Calculated properties

- V₃Mn₂Al₂ (R-3m), v_{Al}⁰, 28-atom host supercell: DFT (r2SCAN) (remark: doubtful: the cells may be in different spin or electronic states, so their differences needn't come from the stated change) spin polarisation near the Fermi level 22.06 %, net spin moment of the cell 8.915 μB
- Ga3PAs2 (C2), (100) surface, 5.9 Å film: hybrid DFT (HSE06) calculated smallest direct gap 0.873 eV
- Ag₂TcI₆ (R-3), two-dimensional crystal, 1 monolayer: vdW-DF3-opt1 (remark: doubtful: it includes the strain energy of another functional's geometry) formation energy -0.33 eV per atom
- Ni₆In₂BiSb (P-6m2), V_{In}⁰, 30-atom host supercell: DFT-PBEsol density of states within about 0.4 eV of the Fermi level 0.730 states/eV per atom
- CoNi₄Pd (P4/mmm): hybrid DFT (HSE06) magnetic moment 0.97 μB per atom
- MgPb₃S₄ (10-10) (R-3m), t_film = 3.5 Å: DFT (LDA) (remark: doubtful: it includes the strain energy of another functional's geometry) surface energy 0.69 J/m²
- WMo2VTe8 (P3m1): BEEF-vdW calculated gap between filled and empty levels 0.000 eV
- Ba2AlTaO6 (Fm-3m), neutral O vacancy, 40-atom cell, from the pure elements: MACE-MPA-0 (machine-learned potential) formation energy 6.26 eV
- Ti₂RuAl₃ (P6₃/mmc): MACE-MPA-0 (machine-learned potential) elastic constant C44 78.80 GPa, Poisson's ratio (Hill average) 0.307, longitudinal speed of sound in a polycrystal 6.711 km/s, transverse speed of sound in a polycrystal 3.540 km/s, elastic Debye temperature 471.2 K
- Ag₂VAsO₆ (P-1), Nb_{V}, 1-in-4 replacement: DFT (r2SCAN) substitution energy -1.09 eV
- gamma′-Ni3Al (Pm-3m), Cu substituting for Ni, 1 in 24: PBEsol+DMFT largest lasting moment of a d shell in the paramagnet 0.166 μB, largest instantaneous moment of a d shell 1.003 μB
- BaRuPF (P4/nmm): DFT (r2SCAN) (remark: doubtful) density of states within about 0.4 eV of the Fermi level 0.279 states/eV per atom
- NdRu₂Ge₂ (I4/mmm): r2SCAN+rVV10 (remark: 4f levels left out) calculated band gap 0.00 eV
- TiV₂C₂ (010) (Immm), t_film = 6.0 Å: MS-PBEl calculated band gap 0.00 eV
- AgSn (I4/m), (100) surface, 15.9 Å film: GAM density of states within about 0.2 eV of the Fermi level 0.428 states/eV per atom
- Cu₄CoSn₂S₇ (C2): DFT-PBEsol (remark: not the ground state) transverse speed of sound in a polycrystal 2.463 km/s, elastic Debye temperature 308.4 K